When the reaction [C6H6N]* + Ru(EtCp)2 → EtCp* + [C6H6N]Ru(EtCp) (Ru(EtCp)2 = bis(ethylcyclopentadienyl)ruthenium) at a full inhibitor layer of aniline (bound by aniline + OH* → C6H6N* + H2O; 2.7 per nm²) on amorphous MoO3 with 4.1 × 10¹⁴ OH/cm² (model of Mo native oxide) (1.46 nm² cell) is calculated with optB88-vdW//r2SCAN+rVV10 (remark: not checked against measurements; a structure isn't fully relaxed; from a constrained structure, not a true saddle; one patch of a glass that a learned potential made), the ETS relative to the separated reactants is 0.94 eV and the Ea from the adsorbed state is 2.22 eV.
When the reaction MoCl5 → MoCl4* + Cl* on (-111) facet of monoclinic HfO2 bearing 2.3 terminal and 2.3 bridging hydroxyl (OH) groups per square nanometer (1.31 nm² cell) is calculated with ωB97M-V//r2SCAN+rVV10 (remark: r2SCAN+rVV10 missed its lab check on barriers; a higher saddle may lie on the way; an unconfirmed saddle; other bonds change too; the saddle covers only part of the step; the saddle may be that of another motion), the ETS relative to the separated reactants is -3.22 eV.
We ran rev-vdW-DF2//r2SCAN+rVV10 on the reaction [C2H4S2]H* + Ru(EtCp)2 → [C2H4S2]Ru(EtCp)* + EtCpH (Ru(EtCp)2 = bis(ethylcyclopentadienyl)ruthenium) at a full inhibitor layer of 1,2-ethanedithiol (bound by ethanedithiol → C2H5S2* + ½ H2; 6.1 per nm²) on bare copper(111) (1.48 nm² cell) (remark: not checked against measurements) and found that its ETS relative to the separated reactants is 1.04 eV, its Ea from the adsorbed state is 1.69 eV, its reaction energy before product desorption, relative to the separated reactants is -0.13 eV and its overall energy change of reaction from isolated reactants to isolated products is 1.22 eV.
We ran rev-vdW-DF2//r2SCAN+rVV10 on the reaction Ru(tmm)(CO)3 → C7H5O3Ru* + H* (by C-H scission; Ru(tmm)(CO)3 = tricarbonyl(trimethylenemethane)ruthenium) at a full inhibitor layer of butylsilane (bound by SiH3(nBu) → SiC4H10* + H2; 6.3 per nm²) on bare ruthenium(0001) (1.57 nm² cell) (remark: not checked against measurements; a surface atom is drawn up, over an unknown barrier; from a constrained structure, not a true saddle; the reference layer relaxed to a lower form) and found that its ETS relative to the separated reactants is 8.18 eV, its Ea from the adsorbed state is 8.49 eV and its transition-state energy difference between the inhibited and uninhibited surfaces (inhibited − uninhibited, each at its best site) is 11.22 eV.